Simulation summary

Calculations on Sn at the Ga position in digallium pentatelluride in I4/m (1 out of 8) with DFT-PBEsol yield a substitutional energy of 0.83 eV.
With r²SCAN+SOC, we obtain for Sr at the Ba position in barium platinum silicide BaPtSi$_{3}$ in I4mm (1 out of 5) (remark: doubtful: it includes the strain energy of another functional's geometry) a substitutional energy of -0.20 eV.
With DFT-r2SCAN, we obtain for Ga at the Cd position in ordered Cd$_{0.5}$Zn$_{0.5}$S in P$\bar{4}$m2 (1 out of 8) a substitutional energy of 1.31 eV.
Calculations on In substituting for Nb in NbSiC2 in P3m1 (1 in 9) with DFT-PBEsol yield a substitutional energy of 1.38 eV.
Calculations on Cu substituting for Ru in ReRuB4 in P-6m2 (1 in 4) with LAK (remark: doubtful: it includes the strain energy of another functional's geometry) yield a substitutional energy of 2.27 eV.
Calculations on Zr at the Ca position in CaB$_{3}$C$_{3}$ in R3m (1 out of 4) with DFT-PBEsol yield a substitutional energy of -0.50 eV.
With SevenNet-0 (machine-learned potential), we obtain for Hg substituting for Cd in SrCdPI in Pmm2 (1 in 8) a substitutional energy of 0.06 eV.
With DFT-PBE, we obtain for N at the O position (next to 1 Hf and 2 Sn) in hafnium tin oxide HfSnO$_{4}$ in Cmmm (1 out of 16) (remark: doubtful: it includes the strain energy of another functional's geometry) a substitutional energy of 4.51 eV.